| Formula | Symmetry | System | Theory | Remark | Top optical phonon [cm-1] |
|---|---|---|---|---|---|
| ZrTi2N3 | P-6m2, No. 187 | - | PET-OMAD-S (machine-learned potential) | without LO-TO splitting | 697 |
| NaBrF2 | P63/mmc, No. 194 | - | DFT (PBEsol) | without LO-TO splitting | 520 |
| BaAs2Bi | C2/m, No. 12 | - | MACE-MPA-0 (machine-learned potential) | without LO-TO splitting | 191 |
| MgCr2SnO6 | R3 | on the lattice of MnCr2SnO6 | DFT (PBEsol) | without LO-TO splitting | 598 |